Computed values

Co_W–H_ad complex in free-standing monolayer 2H-WS2 by rev-vdW-DF2 (remark: not checked against measurements) => formation energy when neutral (from hcp Co, H2 gas and bcc W) 3.48 eV
Mn_Zr in free-standing monolayer 1T-ZrS2 by HSE (remark: a hybrid suits the metal reservoir poorly; not checked against measurements) => formation energy when neutral (from α-Mn and hcp Zr) 3.89 eV
substitutional V on the W site next to a vacancy of Se in a freestanding 2H-WSe2 monolayer by r2SCAN+rVV10 (remark: not checked against measurements) => formation energy when neutral (from bcc V, bcc W and solid Se) 2.58 eV
C_BV_N centre in freestanding single-layer hexagonal BN by r2SCAN+rVV10 (remark: not checked against measurements) => formation energy when neutral (from graphite, α-B and N2 gas) 10.39 eV
substitutional defect F_Te in an unsupported 2H-MoTe2 sheet one monolayer thick by r2SCAN+rVV10 (remark: a lower bound, as the guest's own compounds aren't counted; not checked against measurements) => E^f(q = 0) at the Mo-rich limit, F chemical potential set by gaseous F2 -1.61 eV, E^f(q = 0) at the Te-rich limit, F chemical potential set by gaseous F2 -1.28 eV
Au on S's site in free-standing monolayer 1T-SnS2 by HSE (remark: depends on the cell's size; a lower bound, as the guest's own compounds aren't counted; not checked against measurements) => neutral dopant formation energy in Sn-rich conditions with fcc Au as the dopant reference 1.73 eV, neutral dopant formation energy in S-rich conditions with fcc Au as the dopant reference 2.41 eV
OH on Se's site in free-standing monolayer GaSe by rev-vdW-DF2 (remark: a lower bound, as the guest's own compounds aren't counted; not checked against measurements) => formation energy for q = 0, Ga-rich, with μ_O set by O2 gas and μ_H by H2 gas -1.60 eV, formation energy for q = 0, Se-rich, with μ_O set by O2 gas and μ_H by H2 gas -0.54 eV
H_S in free-standing monolayer 1T-HfS2 by r2SCAN+rVV10 (remark: depends on the cell's size; a lower bound, as the guest's own compounds aren't counted; not checked against measurements) => E^f(q = 0) at the Hf-rich limit, H chemical potential set by gaseous H2 0.16 eV, E^f(q = 0) at the S-rich limit, H chemical potential set by gaseous H2 2.77 eV
an adatom of Sn on free-standing monolayer SnS (puckered) by r2SCAN+rVV10 (remark: not checked against measurements) => q = 0 formation energy w.r.t. α-Sn 1.64 eV, E_f (q = 0, Sn-rich) 1.64 eV, E_f (q = 0, S-rich) 2.41 eV
substitutional CN on the Se site in a freestanding 2H-MoSe2 monolayer by r2SCAN+rVV10 (remark: not checked against measurements) => formation energy when neutral (from graphite, N2 gas and solid Se) 3.22 eV
Au on S's site in free-standing monolayer 2H-MoS2 by HSE (remark: not checked against measurements) => formation energy when neutral (from fcc Au and α-S) 3.36 eV
S_Se in free-standing monolayer 1T-PtSe2 by HSE (remark: a hybrid suits the metal reservoir poorly; not checked against measurements) => formation energy when neutral (from α-S and solid Se) 0.09 eV
S_Se in free-standing monolayer 1T-HfSe2 by HSE (remark: a lower bound, as the guest's own compounds aren't counted; not checked against measurements) => neutral-state formation energy at Hf-rich chemical potentials, with alpha-phase sulfur as the S source -2.66 eV, neutral-state formation energy at Se-rich chemical potentials, with alpha-phase sulfur as the S source -0.34 eV
Rh replacing one Pd atom in isolated 1L pentagonal PdS2 by rev-vdW-DF2 (remark: not checked against measurements) => formation energy when neutral (from fcc Rh and fcc Pd) 0.61 eV
Ru replacing one Pd atom in isolated 1L pentagonal PdSe2 by HSE (remark: a hybrid suits the metal reservoir poorly; a lower bound, as the guest's own compounds aren't counted; not checked against measurements) => neutral defect formation energy under Se-rich conditions, with μ_Ru referenced to hcp Ru 0.18 eV, neutral defect formation energy under Pd-rich conditions, with μ_Ru referenced to hcp Ru 1.49 eV
substitutional Bi on the P site in freestanding single-layer black phosphorus by HSE (remark: not checked against measurements) => formation energy when neutral (from solid Bi and black P) 0.61 eV, formation energy when neutral (with P from the monolayer itself and the rest from the elements) 0.62 eV